Computed values

monoclinic copper zinc aluminum selenide CuZnAlSe₃ (Cm, monoclinic)
functional: DFT (LDA)
remark: doubtful
hole conductivity effective mass (directional harmonic mean): 0.264 m0

tetragonal Sr₂ZnTe₂F₂ (P4̄m2, tetragonal)
functional: DFT-r2SCAN
remark: doubtful
hole conductivity effective mass (directional harmonic mean): 0.820 m0